DFT results

[HISS+SOC] HfPd2Cu in #139, (100)-oriented surface, 5.9 Å slab: work function = 4.2 eV
[vdW-DF3-opt2] Pd2Au3Sn2 in #12, (010)-oriented surface, 8.7 Å slab: work function = 4.9 eV
[GAM] Nb5Mo4Ru in #123, (101)-oriented surface, 12.5 Å slab: work function = 3.5 eV
[MS-PBEl] LaScAgGa, (110) thin film, ~13 Å thick: work function = 3.0 eV